Simulation summary

Sr3SbBO3 in P63/mmc by r2SCAN → lattice thermal conductivity along a at 300 K by the Boltzmann equation in r2SCAN 2.98 W/(m K), lattice thermal conductivity along b at 300 K by the Boltzmann equation in r2SCAN 2.98 W/(m K), lattice thermal conductivity along c at 300 K by the Boltzmann equation in r2SCAN 2.88 W/(m K), free path beyond which half of the heat is carried at 300 K by the Boltzmann equation in r2SCAN 24.5 nm, mean lattice thermal conductivity with one isotope of each element at 300 K by the Boltzmann equation in r2SCAN 3.03 W/(m K), share of the heat-carrying phonons' scattering that is by four-phonon collisions at 300 K by the Boltzmann equation in r2SCAN 7.7 %
magnesium orthovanadate in Cmce by r2SCAN → lattice thermal conductivity along a at 300 K by the Boltzmann equation in r2SCAN 9.27 W/(m K), lattice thermal conductivity along b at 300 K by the Boltzmann equation in r2SCAN 8.65 W/(m K), lattice thermal conductivity along c at 300 K by the Boltzmann equation in r2SCAN 10.59 W/(m K), free path beyond which half of the heat is carried at 300 K by the Boltzmann equation in r2SCAN 50.9 nm, mean lattice thermal conductivity with one isotope of each element at 300 K by the Boltzmann equation in r2SCAN 9.55 W/(m K), share of the heat-carrying phonons' scattering that is by four-phonon collisions at 300 K by the Boltzmann equation in r2SCAN 3.0 %